{"formula": "Ge3Bi2Se2Te4", "sg": "R3m", "xc": "rVV10", "ΔEf [eV atom⁻¹]": -0.16}
{"formula": "Mg3Te2S", "sg": "Cc", "xc": "HSE06", "computed E_gap [eV]": 3.17}
{"formula": "Hg2AsI2", "sg": "P-1", "case": "lattice parameters set to Hg2SbI2 values", "xc": "rev-vdW-DF2", "computed E_gap [eV]": 1.71}
{"formula": "Ir4Sb3AsTe4", "sg": "Cm", "xc": "PBEsol", "computed E_gap [eV]": 0.00}
{"formula": "ordered MgSe0.125S0.125Te0.75", "sg": "Pm", "case": "uniaxially strained by +2% along [010]", "xc": "r²SCAN+D3(BJ)", "atomic volume [A^3/atom]": 30.8}
{"formula": "MnGaSi", "sg": "I4/mmm", "case": "+1% biaxial strain in the (001) plane", "xc": "SevenNet-0 (machine-learned potential)", "lowest q = 0 optical phonon frequency ν_opt (minus sign if imaginary) [cm⁻¹]": 67.00}
{"formula": "Ge3Sn", "sg": "R-3m", "xc": "HSE06", "remark": "doubtful: it includes the strain energy of another functional's geometry", "ΔEf [eV atom⁻¹]": 0.05}
{"formula": "TiWRuC", "sg": "P-6m2", "xc": "OFR2", "density of states within about 0.2 eV of the Fermi energy [states/eV per atom]": 0.508}
{"formula": "FrAt", "sg": "Pm-3m", "xc": "HSE06", "atomic volume [A^3/atom]": 55.5}
{"formula": "NaInO2", "sg": "R-3m", "xc": "r²SCAN+D4", "atomic volume [A^3/atom]": 12.3}
{"formula": "BFCl2", "sg": "Cmcm", "case": "at 6 GPa", "xc": "r²SCAN+D3(BJ)", "atomic volume [A^3/atom]": 16.3}
{"formula": "Nb9Fe2Ru", "sg": "C2/m", "case": "+2% biaxial strain in the (001) plane", "xc": "HSE06", "atomic volume [A^3/atom]": 16.4}